Computed values

Ga₉Ag₃Sr (No. 12)
functional: r²SCAN
unscreened Drude plasma frequency ħω_p: 5.74 eV
smallest principal Drude plasma energy ħω_p: 4.67 eV
lowest plasmon frequency: 13.09 eV
localised surface plasmon Q factor (−ε_1/ε_2) for 633 nm light: 0.92
fraction of incident sunlight absorbed by an opaque specimen: 21 %
daylight transmittance of a 10 nm film: 14 %

Ag₃TlCs₄F₁₂ (No. 229)
functional: HSE06
bandgap calculated with spin–orbit coupling (SOC): 0.00 eV

Al₄GaRhSc (No. 123)
functional: r²SCAN
optical dielectric constant (real part, 633 nm): 4.4
imaginary part of the dielectric function at 633 nm: 21

Pd₂Mg₅Ba (No. 71)
functional: r²SCAN
product of resistivity and electron mean free path along the least favourable axis: 16.8 ×10⁻¹⁶ Ω m²

PuTl₂Cl₆ (No. 12)
functional: r2SCAN+U
average volume per atom: 31.0 Å³/atom

Al₂Au₈Ag₃ (No. 10)
functional: r²SCAN
Im ε_inter at ħω = 3 eV: 4.9
Im ε_inter at ħω = 5 eV: 4.3

Ni₂SrGeN (No. 63)
functional: r²SCAN
average volume per atom: 14.7 Å³/atom

BaBeP2O7 (P-1)
functional: r2SCAN shifted to the HSE06 gap
refractive index in the long-wavelength limit: 1.64
high-frequency dielectric constant: 2.69
refractive index n (λ = 589 nm): 1.65
static electronic birefringence: 0.016
optical birefringence at 589 nm: 0.016
Abbe number (ν_d): 82

ZrSrSi₂O₇ (No. 14)
functional: r²SCAN
stiffness matrix element C11: 206 GPa
stiffness matrix element C12: 66.4 GPa
stiffness matrix element C13: 71.0 GPa
stiffness matrix element C22: 141 GPa
stiffness matrix element C23: 89.3 GPa
stiffness matrix element C33: 180 GPa

FeNiPd6 (P4/mmm)
functional: r²SCAN
net magnetization: 0.81 μ_B/atom

MgFr₂Se₂ (No. 72)
functional: r2SCAN+rVV10 shifted to the HSE06 gap
n_a(589 nm): 2.11
n_b(589 nm): 2.10
RI at 589 nm (along c): 2.13

Na2CdPt2O6 (C2/m)
functional: r²SCAN
average electron effective mass: 1.70 m_0